DFT results

monoclinic MnPO₃ [C2/m, monoclinic] by LDA+U → calculated smallest direct gap 3.418 eV